Simulation summary

compound	case	theory	remark	relaxation energy (charge +1, from the geometry of charge 0) [eV]	Huang Rhys factor (charge +1, from the geometry of charge 0)	effective phonon energy (charge +1, along the +1/0 configuration coordinate) [meV]	relaxation energy (charge 0, from the geometry of charge +1) [eV]	Huang Rhys factor (charge 0, from the geometry of charge +1)	effective phonon energy (charge 0, along the +1/0 configuration coordinate) [meV]
monoclinic HfO2	Au(Hf) defect, spin state with total moment 0 μB for defect charge +1 and 1 μB for defect charge 0, metastable form of the defect at charge 0	HSE06	one charge is never the lowest (negative U); such values missed their lab check	1.25	25	45	1.32	30	39